Simulation summary

According to SevenNet-0 (machine-learned potential), orthorhombic HfTa2Si6 (space group C222, orthorhombic) has a ΔH_f of -0.5 eV atom⁻¹.

At the DFT (PBE) level, orthorhombic Ba4SnPbO8 (space group Cmmm, orthorhombic) shows a ΔH_f of -2.2 eV atom⁻¹.

At the PET-OMat-S+D3(BJ) (machine-learned potential) level, YScAl2N4 (space group Pmm2) shows a ΔH_f of -1.5 eV atom⁻¹.

According to PBE+D3, Rb2S (space group Pnma) (remark: doubtful: it includes the strain energy of another functional's geometry) has a ΔH_f of -1.3 eV atom⁻¹. Experiment gives Rb2S (Fm-3m) a formation enthalpy of -360.7 kJ/mol, or -1.246 eV/atom.